First-principles data

With r2SCAN meta-GGA, we obtain for K3SrF7 (Cm) a theoretical energy gap of 0.86 eV.
With HSE06 hybrid DFT, we obtain for K4SnSiSe6 (P1) a theoretical energy gap of 2.85 eV.
With HSE06 hybrid DFT, we obtain for NaPuSnBr6 (P-31c) a theoretical energy gap of 2.78 eV.
Calculations on NaLiHfO3 (C2/c) with HSE06 hybrid DFT yield a theoretical energy gap of 6.16 eV.
With HSE06 hybrid DFT, we obtain for Rb3Ca(AsO4)2 (C2/m) a theoretical energy gap of 2.46 eV.
With HSE06 hybrid DFT, we obtain for KCdRuCl6 (P312) a theoretical energy gap of 2.06 eV.
With HSE06 hybrid DFT, we obtain for Sm2ReO5 (P4/n) (remark: 4f levels left out) a theoretical energy gap of 2.02 eV.
With HSE06 hybrid DFT, we obtain for Ca2MgIrO6 (C2/m) a theoretical energy gap of 1.59 eV.
Calculations on germanium monosulfide (P3m1) with HSE06 hybrid DFT yield a theoretical energy gap of 1.16 eV. When GeS (phase not stated) is measured, the band gap is 1.65 eV (indirect, bulk).
With r2SCAN+rVV10, we obtain for VO2(IO3) (Cc) a theoretical energy gap of 2.19 eV.
Calculations on Pd4Au5Zn2 (P2/m) with r2SCAN meta-GGA yield a theoretical energy gap of 0.00 eV.
With HSE06 hybrid DFT, we obtain for MgNiRuSn (F-43m) a theoretical energy gap of 0.00 eV.
With HSE06 hybrid DFT, we obtain for Mn2Te3 (P63/mcm) a theoretical energy gap of 0.00 eV.
Calculations on VNi4Ge (C2/m) with r2SCAN meta-GGA yield a theoretical energy gap of 0.00 eV.
Calculations on C4H8K2N4NiO10 (P21/c) with HSE06 hybrid DFT yield a theoretical energy gap of 3.92 eV.
With r2SCAN meta-GGA, we obtain for YBiWO6 (P-31c) a theoretical energy gap of 1.92 eV. As measured, YBiWO6 (phase not stated) has a band gap of 2.71 eV.